First-principles data

PBEsol on HSE06 geometries predicts that Ga on Al's site next to Zr on Al's site in wurtzite AlN (P63mc) (charge 0, spin 1/2, about Cs symmetry, nucleus: Al with 4 N at 1.85 to 1.90 Å, 3.25 Å from the atom with the most spin, mean of 2 alike) (remark: the isotropic part lacks core polarization) has an isotropic component of the aluminum-27 hyperfine interaction of 6.98 MHz and a ²⁷Al anisotropic hyperfine constant b (A∥ = a + 2b) of 0.79 MHz. r2SCAN on HSE06 geometries gives interstitial Ta in alpha-Al2O3 (R-3c) (charge +1, spin 1, about S6 symmetry, nucleus: Al with 6 O at 1.79 to 2.23 Å, 2.3 Å from the atom with the most spin, mean of 2 alike) (remark: the isotropic part lacks core polarization) an isotropic component of the aluminum-27 hyperfine interaction of -26.1 MHz and a ²⁷Al anisotropic hyperfine constant b (A∥ = a + 2b) of 0.24 MHz.